Calculated properties

the gas-phase dissociation BCl(NH2) → B(NH2) + Cl was studied in ωB97M-V//ωB97X-D3(BJ) (remark: not checked against measurements), where its bond dissociation energy at 0 K equals 3.62 eV.
gaseous MoO2ClBr (name: bromochlorodioxomolybdenum) was studied in CCSD(T)//ωB97X-D3(BJ) (remark: not checked against measurements), where its vertical ionization energy equals 11.42 eV, its adiabatic ionization energy equals 11.13 eV, its vertical electron affinity equals 1.91 eV, its adiabatic electron affinity equals 2.63 eV and its anion vertical detachment energy equals 2.98 eV.
gaseous VO(OH)2 (name: dihydroxooxovanadium) was studied in PBE0-D3(BJ)//ωB97X-D3(BJ) (remark: not checked against measurements), where its vertical ionization energy equals 9.22 eV, its adiabatic ionization energy equals 8.86 eV, its vertical electron affinity equals 0.73 eV, its adiabatic electron affinity equals 1.27 eV and its anion vertical detachment energy equals 1.89 eV.
the reaction Ir(MeCp)(cod)(g) + 37/2 H2(g) → Ir(s) + 14 CH4(g) (cod: 1,5-cyclooctadiene) was studied in optB88-vdW//rev-vdW-DF2 (remark: this method missed its lab check, putting depositions too far uphill), where its electronic reaction energy equals -14.78 eV, its reaction free energy with each gas at 1 bar (200 °C) equals -10.07 eV, its reaction free energy with each gas at 1 bar (300 °C) equals -9.64 eV and its reaction free energy with each gas at 1 bar (400 °C) equals -9.14 eV.